DFT results

Calculations on LaPd5Sn2 in Immm with r2SCAN meta-GGA yield a states at the Fermi level per eV per atom of its element (La 5d) of 0.69, a states at the Fermi level per eV per atom of its element (La 4f) of 0.088, a states at the Fermi level per eV per atom of its element (Pd 4d) of 0.38, a states at the Fermi level per eV per atom of its element (Sn 5s) of 0.054 and a states at the Fermi level per eV per atom of its element (Sn 5p) of 0.66.

With r2SCAN meta-GGA, we obtain for Sr5Ag2In in I4/mcm a states at the Fermi level per eV per atom of its element (Sr 4d) of 0.58, a states at the Fermi level per eV per atom of its element (Ag 4d) of 0.022, a states at the Fermi level per eV per atom of its element (In 5s) of 0.018 and a states at the Fermi level per eV per atom of its element (In 5p) of 0.92.

Calculations on Zr2MnCoIr2Al2 in P-4m2 with r2SCAN meta-GGA yield a states at the Fermi level per eV per atom of its element (Zr 4d) of 0.26, a states at the Fermi level per eV per atom of its element (Mn 3d) of 0.40, a states at the Fermi level per eV per atom of its element (Co 3d) of 0.18, a states at the Fermi level per eV per atom of its element (Ir 5d) of 0.20 and a states at the Fermi level per eV per atom of its element (Al 3p) of 0.18.

Calculations on NbCoSi in P4/nmm with r2SCAN meta-GGA yield a states at the Fermi level per eV per atom of its element (Nb 4d) of 0.67, a states at the Fermi level per eV per atom of its element (Co 3d) of 0.44 and a states at the Fermi level per eV per atom of its element (Si 3p) of 0.061.

With r2SCAN meta-GGA, we obtain for La2RhPt4Sn3 in P-4m2 a states at the Fermi level per eV per atom of its element (La 5d) of 0.45, a states at the Fermi level per eV per atom of its element (La 4f) of 0.094, a states at the Fermi level per eV per atom of its element (Rh 4d) of 0.70, a states at the Fermi level per eV per atom of its element (Pt 5d) of 0.42, a states at the Fermi level per eV per atom of its element (Sn 5s) of 0.058 and a states at the Fermi level per eV per atom of its element (Sn 5p) of 0.41.

With r2SCAN meta-GGA, we obtain for Zr3Sb5 in P-4n2 a states at the Fermi level per eV per atom of its element (Zr 4d) of 0.65, a states at the Fermi level per eV per atom of its element (Sb 5s) of 0.017 and a states at the Fermi level per eV per atom of its element (Sb 5p) of 0.19.

With r2SCAN meta-GGA, we obtain for La2Ir4Ga3Sb in P-4m2 a states at the Fermi level per eV per atom of its element (Sb 5p) of 0.53.

Calculations on L12 AgAu3 in Pm-3m with r2SCAN meta-GGA yield a states at the Fermi level per eV per atom of its element (Ag 4d) of 0.036 and a states at the Fermi level per eV per atom of its element (Au 5d) of 0.089.

With r2SCAN meta-GGA, we obtain for Ru2ZnSi in Cmcm a states at the Fermi level per eV per atom of its element (Ru 4d) of 0.66, a states at the Fermi level per eV per atom of its element (Zn 3d) of 0.015 and a states at the Fermi level per eV per atom of its element (Si 3p) of 0.095.

Calculations on MgPdSn in Pnma with r2SCAN meta-GGA yield a states at the Fermi level per eV per atom of its element (Pd 4d) of 0.17, a states at the Fermi level per eV per atom of its element (Sn 5s) of 0.051 and a states at the Fermi level per eV per atom of its element (Sn 5p) of 0.45.

With r2SCAN meta-GGA, we obtain for Y6CSe5 in C2/m a states at the Fermi level per eV per atom of its element (Y 4d) of 0.70, a states at the Fermi level per eV per atom of its element (C 2p) of 0.054 and a states at the Fermi level per eV per atom of its element (Se 4p) of 0.064.

Calculations on ZrPdPtAu in I-4m2 with r2SCAN meta-GGA yield a states at the Fermi level per eV per atom of its element (Zr 4d) of 0.58, a states at the Fermi level per eV per atom of its element (Pd 4d) of 0.086, a states at the Fermi level per eV per atom of its element (Pt 5d) of 0.10 and a states at the Fermi level per eV per atom of its element (Au 5d) of 0.070.